Computed values

clean InP(001) with the (2×4) mixed-dimer reconstruction, neutral Si atom on In's site, 2.77 nm² surface cell by r²SCAN+rVV10 => average Si–host bond length in the topmost atomic layer 2.52 Å, mean length of the Si atom's bonds to the host (in the second atomic layer (a fourfold site next to one cation)) 2.44 Å, mean length of the Si atom's bonds to the host (in the second atomic layer (a fourfold site next to two cations)) 2.53 Å, mean length of the Si atom's bonds to the host (in the second atomic layer (a threefold site next to one cation)) 2.44 Å, mean length of the Si atom's bonds to the host (in the fourth atomic layer) 2.28 Å, mean Si-host bond distance (Si in the 6th atomic layer) 2.29 Å
Na2CdSn (P63/mmc), r2SCAN structure by LAK + Boltzmann transport with a constant mean free path (remark: the same calculation in r2SCAN missed its lab check; its Fermi surface is small, so slight doping could change this greatly; so anisotropic that a polycrystal's value can lie far from the mean) => nH(295 K) from the magnitude of the mean Hall coefficient 0.0374 ×10²² cm⁻³, Hall mobility per nm of mean free path at 295 K 4.70 cm²/(V s)
Ga-Zn-O in the amorphous phase (Ga:Zn at. ratio 1:2), O atom (bonded to 4 Zn; 3.80 Å from the defect) at interstitial H (charge -1; as a hydroxyl; nearest metals Zn at 2.4 Å, Ga at 2.5 Å, Zn at 2.5 Å, Zn at 2.5 Å and Ga at 3.0 Å) by r²SCAN (remark: such values missed their lab check; a learned potential made the glass; metals trap two of the electrons, and in HSE06 such forms are almost never as stable as charge +1) => ¹⁷O NMR quadrupolar coupling parameter C_Q 1.81 MHz, electric field gradient asymmetry parameter 0.78
the reaction Al(CH3)* + H* → Al* + CH4* on Al-terminated Al3Ta(110) by harmonic transition-state theory on optB88-vdW//rev-vdW-DF2 (remark: the same calculation in rev-vdW-DF2 missed its lab check on barriers; a lower minimum lies just before the saddle) => log10 of the forward rate constant in site⁻¹ s⁻¹ at 200 °C and unit coverages -2.6, log10 of the forward rate constant in site⁻¹ s⁻¹ at 300 °C and unit coverages 0.0, log10 of the forward rate constant in site⁻¹ s⁻¹ at 400 °C and unit coverages 1.9
thermal ALD of RuAl on Al-terminated RuAl(100) from Ru(dmbd)(CO)3, then AlH3(N(CH3)3), doses: 10 Pa for 2 s then 100 Pa for 10 s, with 5 s purges, dmbd: 2,3-dimethylbutadiene by a mean-field microkinetic model on optB88-vdW//rev-vdW-DF2 (worse than guessing on published processes) (remark: this model missed its lab check; growth from the precursor alone may be false; the model has no sink for the precursor's carbon, so any that stays limits growth; some by-products' volatility is assumed; the cycles deposit an excess of the co-reactant's metal, with solid Al2O3 favoured; the co-reactant alone keeps depositing its own metal) => net Al growth per cycle at 200 °C 6.5 atoms/nm², net Ru growth per cycle at 200 °C 0.00 atoms/nm², net Al growth per cycle at 300 °C 1300 atoms/nm², net Ru growth per cycle at 300 °C 0.00 atoms/nm²
β-silicon nitride (P6_3/m), Ta incorporated on the Si sublattice, charge 0, spin 1/2, about Cs symmetry, nucleus: N with 3 Si at 1.74 to 1.76 Å, 3.16 Å from the atom with the most spin by HSE06 => p-orbital spin population in the atom's PAW sphere 0.008 electrons
F interstitial in amorphous InGaZnO4, site where it relaxes to a fluoride ion in the -1 charge state, F coordinated to Ga (1.88 Å) and In (2.39 Å), Fermi level at the CBM, relative to ½F2 by HSE06 (remark: a learned potential made the glass; not checked against measurements; one site in one model; includes a lasting rearrangement of the glass) => defect formation energy, q = -1 -3.29 eV
dissociative electron capture by Ga(NCO) in the gas phase to form Ga⁻ and NCO by r²SCAN-D4//ωB97X-D3(BJ) (remark: not checked against measurements; an atom's spin-orbit lowering may be too small) => thermochemical threshold Eth(0 K) 4.15 eV
chlorine incorporated in place of oxygen in an amorphous In-Zn-O network (In-to-Zn ratio of 2 to 1), O site whose first shell was In at 2.13, 2.17, 2.18 and 2.24 Å, electron chemical potential at the CBM, atomic chemical potentials set by ½Cl2 and ½O2 by HSE06 (relaxed in HSE06) (remark: a learned potential made the glass; not checked against measurements; one site in one model; the glass itself moved as HSE06 relaxed it) => defect formation energy, q = +1 1.46 eV
TiCl4 adsorption on clean P4_2/mnm TiO2(110), molecular adsorbate, areal density 0.87 nm⁻² by HSE06-D3//r²SCAN+rVV10 (remark: not checked against measurements; depends on the slab's thickness; at best metastable, as a reacted form is lower in r2SCAN+rVV10) => adsorption energy (negative if bound) -1.02 eV
gaseous Te2⁻, doublet, anion of: ditellurium by ωB97X-D3(BJ) => Hirshfeld charge on each Te atom -0.50 e, Hirshfeld spin on each Te 0.50
reaction Pt(cyclo[CCHCHCHCH])* → Pt* + cyclo[CCHCHCHCH]* on Si-terminated PtSi(011) (axes b < a < c) by harmonic transition-state theory on rev-vdW-DF2 (remark: this method missed its lab check on barriers; the saddle has no imaginary mode on a rigid slab) => log10 of the rate constant of the forward reaction in s⁻¹ at 200 °C 3.8, log10 of the rate constant of the forward reaction in s⁻¹ at 300 °C 5.5, log10 of the rate constant of the forward reaction in s⁻¹ at 400 °C 6.6, log10(k_rev/s⁻¹) at 300 °C, per site at unit coverages 9.8